Simulation summary

Crystal; Symmetry; Case; Method; DFT-PBEsol per-axis ⟨u²⟩^(1/2) of Na at T = 298 K [Å]
NaBeAs; P63/mmc; element: Na; PBEsol, harmonic; 0.135